- a-In-Ga-O (cation ratio In:Ga = 2:1), O atom (bonded to 2 In and 1 Ga; 3.44 Å from the defect) at interstitial H (charge +1; as a hydroxyl; nearest metals Ga at 2.4 Å, In at 2.4 Å, Ga at 2.6 Å, Ga at 2.6 Å and In at 2.8 Å): LAK on r2SCAN geometries (remark: such values missed their lab check; a learned potential made the glass; includes a lasting rearrangement of the glass) C_Q(¹⁷O) 3.60 MHz
- gaseous Bi(NH2)⁻, doublet, anion of: amidobismuth: ωB97X-D3(BJ) zero-point energy 0.651 eV
- amorphous Ta₂O₅ with 4.7 OH groups per square nanometer and surface-bound MoCl₄ and Cl from MoCl₅ dissociation (one surface oxygen atom abstracted by the molybdenum atom in the relaxed product), H2 adsorbed, surface cell area 1.27 nm²: rev-vdW-DF2//r2SCAN+rVV10 (remark: not checked against measurements; one patch of a glass that a learned potential made; the precursor's own reaction is doubtful; the reference surface relaxed to a lower form; the slab has a lower form) non-dissociative adsorption energy (negative if bound) -0.07 eV
- initially bare bixbyite In2O3(111), after adsorbing 10.1 H per nm², 1.78 nm² cell: r2SCAN+rVV10 (remark: a rebuilt layer, which a real surface needn't reach; electrons probably enter the slab's conduction band, so it's sensitive to the cell and method) initial-state mean Bader charge of the surface oxygen atoms that go on to bond 1 added H -1.26 e, ⟨q_Bader⟩ after modification, surface O coordinated by 1 added H -1.26 e, initial mean bond distance to back-bonded In neighbours, intact bonds, for surface O that takes up 1 added H 2.180 angstrom, avg. O-In back bond length, modified surface, intact bonds, surface O with 1 added H 2.248 angstrom
- bare Ru(0001), reaction SiMe3(NHSiMe3) → Si2C5H16N* + CH3* (SiMe3(NHSiMe3) = hexamethyldisilazane), 1.01 nm² cell, gas at 10 Pa: transition-state theory on rev-vdW-DF2//r2SCAN+rVV10 (remark: this method missed its lab check on sticking probabilities; with estimated vibrations) log10 of the site-normalized net reaction rate in s⁻¹ at 150 °C, with competing channels neglected -0.4, log10 of the site-normalized net reaction rate in s⁻¹ at 250 °C, with competing channels neglected -0.9, log10 of the site-normalized net reaction rate in s⁻¹ at 350 °C, with competing channels neglected -1.3, log10 of the site-normalized net reaction rate in s⁻¹ at 450 °C, with competing channels neglected -1.5
- gaseous SrH2, name: strontium dihydride: binary-encounter-Bethe (BEB) theory on Hartree-Fock orbitals with an ωB97M-V threshold (remark: not checked against measurements) maximum total EI cross section 6.91 Å², position of the maximum in the electron ionisation cross-section 37 eV
- low-density amorphous InGaZnO₄ (4.75 g/cm³), O atom (bonded to 1 In, 1 Ga and 1 Zn; 2.58 Å from the defect) at an O vacancy holding one H (charge -1; as H on metal; the missing O was bonded to 1 In, 1 Ga and 1 Zn; nearest metals In at 1.7 Å, Zn at 1.8 Å, Ga at 2.3 Å, In at 3.7 Å and In at 4.2 Å): r2SCAN (remark: such values missed their lab check; a learned potential made the glass; metals trap two of the electrons, and in HSE06 such forms are almost never as stable as charge +1) C_Q(¹⁷O) 5.82 MHz, asymmetry parameter η of the electric field gradient tensor 0.14
- P substituting for Al at the Σ5 (310)[001] symmetric tilt grain boundary in IrAl with the CsCl structure, A = 0.85 nm² per solute: RPBE (remark: not checked against measurements) ΔW_sep per solute atom (Rice-Wang), solute at the most stable site of either fracture surface, negative for embrittlement -1.37 eV
- clean α-Al₂O₃(0001), C atom (bonded to 3 H and C; one of 2 alike) of intact adsorbed GaEt3, coverage 0.73 × 10¹⁴ cm⁻²: r2SCAN ΔSCF on r2SCAN+rVV10 geometries (remark: not checked against measurements; at best metastable, as a reacted form is lower) C 1s CLS (zero at C attached to 3 H and C in gas-phase Et3Ga) -0.58 eV, initial-state part of the C 1s shift (relative to C bonded to 3 H and C in gaseous GaEt3) 0.33 eV, final-state (screening) part of the C 1s shift (relative to C bonded to 3 H and C in gaseous GaEt3) -0.91 eV
- dissociative electron attachment to gas-phase SiOCl(OH) forming OH⁻ and SiOCl: B2GP-PLYP-D3(BJ)//ωB97X-D3(BJ) (remark: not checked against measurements) thermodynamic energy threshold E_thr at 0 K 3.46 eV
- clean NiSi(010) slab (Miller indices referred to the Pnma cell with b shortest), C atom (bonded to H and 2 C, and to Si of the surface; one of 3 alike) of intact adsorbed benzene, coverage 0.89 × 10¹⁴ cm⁻²: RPBE ΔSCF on r2SCAN+rVV10 geometries (remark: not checked against measurements; the thin slab distorts; the surface is metastable, as it has a lower form) core-level C 1s binding-energy shift (relative to C bonded to H and 2 C in gaseous C6H6, after adding the adsorbate-free surface's work function) -1.15 eV
- amorphous SiO₂ surface model (OH coverage = 4.1 nm⁻²), band of the bend of OH bonded to Si (mixed with the Si-O stretch of OH bonded to Si; motion of the slab's own bonds; the 4th highest in wavenumber of 4 such; 3 modes per cell), 1.5 nm² surface cell: r2SCAN+rVV10 (remark: such values missed their lab check in r2SCAN+rVV10; one small patch, and a learned potential made the glass; less sure, as it couples to atoms that were held) harmonic vibrational frequency (intensity-weighted average) 857 cm-1
- O interstitial in amorphous In-Ga-Zn-O (In:Ga:Zn = 10:1:1), site forming a peroxide in charge state 0, one O bonded to Zn (2.00 Å) and In (2.14 Å), the other to two In (2.17 and 2.41 Å): HSE06 (remark: a learned potential made the glass; not checked against measurements, and a related check on crystals missed; a single hole may be bound too weakly; one site in one model; a lower form of another sort isn't counted) (1-/0) charge transition level below the CBM 0.21 eV, (2-/1-) charge transition level below the CBM 0.95 eV, (1-/0) charge transition level above the VBM 1.80 eV, (2-/1-) charge transition level above the VBM 1.06 eV
- isolated neutral Mo–Cs atom pair, lowest electronic state found, head-on collision, vs. center-of-mass energy: scalar-relativistic MP2 (remark: not checked against measurements) r_min at 30 eV 1.557 angstrom, r_min at 100 eV 1.256 angstrom, r_min at 300 eV 0.981 angstrom, r_min at 1000 eV 0.714 angstrom, r_min at 3000 eV 0.513 angstrom
- Cu₂O(100) surface bearing 5.6 bridging OH groups per nm², representing the native oxide of copper, reaction RuCpEt(CO)2 → Ru(C5H5)Et(CO)* + CO (RuCpEt(CO)2 = dicarbonyl(cyclopentadienyl)(ethyl)ruthenium), surface cell area 1.43 nm²: r2SCAN+rVV10 atoms-in-molecules (AIM) charge of the reacting O atom at the transition state -1.17 e, atoms-in-molecules (AIM) charge of the reacting Ru atom at the transition state 0.81 e, atoms-in-molecules (AIM) charge of the reacting C atom at the transition state 1.03 e
- amorphous HfO₂ film surface with an areal OH density of 6.7/nm², reaction HfCl4 → HfCl3* + Cl* at a full inhibitor layer of hexanethiol (bound by HexSH + OH* → C6H13S* + H2O; 4.2 per nm²), less one molecule per cell,, 1.19 nm² periodic slab, gas held at 10 Pa: transition-state theory on rev-vdW-DF2//r2SCAN+rVV10 (remark: not checked against measurements; an unconfirmed saddle; one patch of a glass that a learned potential made; with estimated vibrations) log k (base 10, k in s⁻¹) for the surface reaction from the adsorbed state at 250 °C 2.5